Compound; Space group; Case; Functional; Remark; Ionization potential [eV]
diyttrium triselenide; C2/c; (010) slab, 6.0 Å film; WC; -; 5.19
Sn5SSe4; I4/mmm; (110) slab, 11.8 Å film; r2SCAN+rVV10; -; 4.27
Mg2Cd2S3Se; Cm; (010) slab, 4.1 Å film; DFT-PBEsol; -; 6.31
Ca2MgPAs; Cmc2_1; (100) slab, 8.4 Å film; r2SCAN+rVV10; -; 3.87
LaTaN2O; P21/m; (010) surface, 5.8 Å film; DFT-HSE06; -; 4.73
AlCl3; R-3; sheet, 4 layers; rev-vdW-DF2; -; 8.06
TeSe2; R-3m; isolated sheet, 2 layers; TPSS; doubtful: the reference from which the result counts may be unsound; 5.54
low-cristobalite aluminium orthophosphate; C222_1; (110) slab, 5.1 Å film; DFT-PBEsol; -; 8.46